Calculated properties

| formula | symmetry | functional | remark | mixing enthalpy with respect to Pm-3m Mn3Co and Pm-3m Mn3Pt [meV per atom] |
|---|---|---|---|---|
| Mn9Co2Pt | P-3m1 | HISS | doubtful: it includes the strain energy of another functional's geometry | 617.1 |